(101) surface of α-cristobalite SiO2 bearing 2.4 trimethylsiloxy and 2.4 OH groups per square nanometer, C atom (in a molecule with no bond to the surface; bonded to 3 H and O; one of 3 alike) of intact adsorbed SiPh(OMe)3, coverage 0.61 per nm² by r2SCAN on r2SCAN+rVV10 geometries (remark: one of several forms of this termination) => Q_Bader of C (ground state) 0.53 e, net Bader charge of the core-ionized carbon atom, core-hole charge included -0.57 e, increase in the adsorbate's Bader electron population with the core hole (an overestimate of the charge transfer) 0.06, spread of the C 1s initial-state shifts across like atoms (highest minus lowest) 0.23 eV
clean β-Si3N4(0001) surface, C atom (in C11H22HfN3; bonded to H, 2 C and Hf; one of 4 alike) of reacted HfCp(NMe2)3 (split into C11H22HfN3 (on N and Si) and H (on N)), coverage 0.67 per nm² by r2SCAN on r2SCAN+rVV10 geometries (remark: the surface is metastable, as it has a lower form; other products may be lower) => Q_Bader of C (ground state) -0.24 e, net Bader charge of the core-ionized carbon atom, core-hole charge included -1.31 e, increase in the adsorbate's Bader electron population with the core hole (an overestimate of the charge transfer) 0.19, spread of the C 1s initial-state shifts across like atoms (highest minus lowest) 0.41 eV